1. hydroxylated monoclinic HfO2(-111), with 2.3 terminal OH and 2.3 bridging OH per nm², C atom (bonded to 2 H, C and Ru) of intact adsorbed RuCpEt(CO)2, coverage 0.76 per nm²: PBEsol ΔSCF on r2SCAN+rVV10 geometries (remark: its lab check passed, but had no case like this) binding energy Eb of the carbon 1s level with respect to the vacuum level of the surface without adsorbates (calibrated to one measured line) 289.26 eV
2. amorphous SiO2 with 4.1 Si-CH3 per nm², surface C atom (bonded to 3 H, and to N of the adsorbate; 0.5 Å above the adsorbate-free surface's top heavy atom) beside reacted NO (turned into CH3NO (with CH3 from the slab, on Si)), coverage 0.69 per nm²: PBEsol ΔSCF on r2SCAN+rVV10 geometries (remark: its lab check passed, but had no case like this; one small patch, and a learned potential made the glass; other products may be lower) binding energy Eb of the carbon 1s level with respect to the vacuum level of the surface without adsorbates (calibrated to one measured line) 290.97 eV
3. hydroxylated anatase TiO2(001) surface (4.7 terminal OH/nm²), C atom (bonded to H and 2 C) of intact adsorbed acetylacetone (enol), adsorbed at a surface density of 0.78 × 10¹⁴ per cm²: HSE06 ΔSCF on r2SCAN+rVV10 geometries (remark: the real surface's full reconstruction is left out) binding energy Eb of the carbon 1s level with respect to the vacuum level of the surface without adsorbates (calibrated to one measured line) 290.40 eV
4. AlN(10-10), with one F on each top Al and one H on each top N, C atom (bonded to 3 H and N; one of 8 alike) of intact adsorbed Hf(NMe2)4, adsorbed at a surface density of 1.08 × 10¹⁴ per cm²: HSE06 ΔSCF on r2SCAN+rVV10 geometries (remark: its lab check passed, but had no case like this) binding energy Eb of the carbon 1s level with respect to the vacuum level of the surface without adsorbates (calibrated to one measured line) 291.40 eV
5. Si(111) surface with each topmost Si atom capped by one OH, C atom (in CH3; bonded to 3 H, and to Si of the surface) of reacted InMe3 (split into C2H7InO (with OH from the slab, with no bond to the surface) and CH3 (on Si)), adsorbed at a surface density of 0.87 × 10¹⁴ per cm²: PBEsol ΔSCF on r2SCAN+rVV10 geometries (remark: its lab check passed, but had no case like this; an idealized termination; other products may be lower) binding energy Eb of the carbon 1s level with respect to the vacuum level of the surface without adsorbates (calibrated to one measured line) 288.42 eV